Simulation summary

At the HSE06 level, the (001) surface of Co2PdNi6 (C2/m) (21.3 Å film) (remark: doubtful: it includes the strain energy of another functional's geometry) shows an E_surf of 1.96 J m⁻².
According to LDA, YCuOSe (P4/nmm) has an electron effective mass m* of 0.21 m0.